Calculated properties

Y3NbO7 (P-1)
functional: r2SCAN
density of states effective mass for electrons: 3.8 m₀
effective density of states in the conduction band at 300 K: 1.8e+20 per cm³
ΔE to next CB: 0.10 eV
effective mass of a hole (m*$_{h}$): 3.8 m₀
hole DOS effective mass: 5.9 m₀
valence band effective density of states N$_{v}$ at 300 K: 3.6e+20 per cm³

Y$_{7}$PtBr$_{12}$ (#148)
functional: r²SCAN+rVV10
density of states effective mass for electrons: 2.3 m₀
effective density of states in the conduction band at 300 K: 8.7e+19 per cm³
energy of the next same-spin conduction band above the lowest conduction band: 0.08 eV
opposite-spin CB edge relative to the overall CB minimum: 0.03 eV
effective mass of a hole (m*$_{h}$): 1.8 m₀
hole DOS effective mass: 1.1 m₀

PmScS$_{3}$ (#62)
functional: r2SCAN
density of states effective mass for electrons: 4.9 m₀
effective density of states in the conduction band at 300 K: 2.7e+20 per cm³
ΔE to next CB: 0.00 eV
effective mass of a hole (m*$_{h}$): 0.66 m₀
hole DOS effective mass: 0.84 m₀
valence band effective density of states N$_{v}$ at 300 K: 1.9e+19 per cm³

PN4H8I (P4/nbm)
functional: r²SCAN+rVV10
density of states effective mass for electrons: 0.41 m₀
effective density of states in the conduction band at 300 K: 6.7e+18 per cm³
ΔE to next CB: 1.22 eV
effective mass of a hole (m*$_{h}$): 1.7 m₀
hole DOS effective mass: 2.8 m₀
valence band effective density of states N$_{v}$ at 300 K: 1.2e+20 per cm³

C12H21ClO3Sn2 (P-1)
functional: r²SCAN+rVV10
density of states effective mass for electrons: 0.70 m₀
effective density of states in the conduction band at 300 K: 1.5e+19 per cm³
ΔE to next CB: 0.45 eV
effective mass of a hole (m*$_{h}$): 37 m₀
hole DOS effective mass: 11 m₀
valence band effective density of states N$_{v}$ at 300 K: 9e+20 per cm³

Na$_{4}$Dy$_{3}$PuS$_{8}$ (#166)
functional: r2SCAN
density of states effective mass for electrons: 9.2 m₀
effective density of states in the conduction band at 300 K: 7e+20 per cm³
energy of the next same-spin conduction band above the lowest conduction band: 0.03 eV
opposite-spin CB edge relative to the overall CB minimum: 0.48 eV
hole DOS effective mass: 13 m₀
valence band effective density of states N$_{v}$ at 300 K: 1.2e+21 per cm³

LiCdPO4 (Pnma)
functional: r2SCAN
density of states effective mass for electrons: 0.47 m₀
effective density of states in the conduction band at 300 K: 8.1e+18 per cm³
ΔE to next CB: 1.32 eV
effective mass of a hole (m*$_{h}$): 3.2 m₀
hole DOS effective mass: 7.1 m₀
valence band effective density of states N$_{v}$ at 300 K: 4.8e+20 per cm³

Ba6Bi2AsP (P21/c)
functional: r²SCAN+rVV10
density of states effective mass for electrons: 0.21 m₀
effective density of states in the conduction band at 300 K: 2.5e+18 per cm³
ΔE to next CB: 0.50 eV
effective mass of a hole (m*$_{h}$): 1.9 m₀
hole DOS effective mass: 2.9 m₀
valence band effective density of states N$_{v}$ at 300 K: 1.2e+20 per cm³

Ba3SrCo4O12 (Pmm2)
functional: r²SCAN+U
density of states effective mass for electrons: 19 m₀
effective density of states in the conduction band at 300 K: 2.1e+21 per cm³
energy of the next same-spin conduction band above the lowest conduction band: 0.00 eV
effective mass of a hole (m*$_{h}$): 3.4 m₀
hole DOS effective mass: 4.8 m₀
valence band effective density of states N$_{v}$ at 300 K: 2.7e+20 per cm³

Na$_{4}$DySc$_{3}$Te$_{8}$ (#166)
functional: r²SCAN+rVV10
density of states effective mass for electrons: 1.7 m₀
effective density of states in the conduction band at 300 K: 5.4e+19 per cm³
ΔE to next CB: 0.00 eV
effective mass of a hole (m*$_{h}$): 0.44 m₀
hole DOS effective mass: 0.99 m₀
valence band effective density of states N$_{v}$ at 300 K: 2.5e+19 per cm³

LaSnF5 (C2/c)
functional: r2SCAN
density of states effective mass for electrons: 3.0 m₀
effective density of states in the conduction band at 300 K: 1.3e+20 per cm³
ΔE to next CB: 0.32 eV
effective mass of a hole (m*$_{h}$): 2.2 m₀
hole DOS effective mass: 2.2 m₀
valence band effective density of states N$_{v}$ at 300 K: 8.3e+19 per cm³

Fr$_{2}$CoF$_{5}$ (#47)
functional: r²SCAN+U
density of states effective mass for electrons: 24 m₀
effective density of states in the conduction band at 300 K: 3e+21 per cm³
energy of the next same-spin conduction band above the lowest conduction band: 0.07 eV
hole DOS effective mass: 17 m₀
valence band effective density of states N$_{v}$ at 300 K: 1.8e+21 per cm³
energy offset ΔE to the next same-spin valence band: 0.08 eV